## α-quartz SiO$_2$(0001) with a geminal silanol density of 9.7 nm⁻², etch step (*O)SiF3 + NH3(g) → *OH + SiF3(NH2)(g) (NH3 breaking the last Si-O back bond; once the site has reacted with 1 HF), 1.44 nm² surface cell
rev-vdW-DF2//r2SCAN+rVV10 results
remark: not checked against measurements; a better way to the gas may need less
desorption energy E$_{des}$ of the volatile product: 0.80 eV